With PBEsol, we obtain for a Li-on-Zn substitution in LaZnSi (lanthanum zinc silicide) (P6₃/mmc) (1 in every 12 substituted) a density of states within about 0.4 eV of the Fermi level of 0.638 states/eV per atom. Calculations on an atomically thin sheet of Sn₂MnO₂Cl₂ (C2/m) (1L nanosheet) with rVV10 (remark: not the ground state) yield a largest spin moment on one atom of 4.160 μB.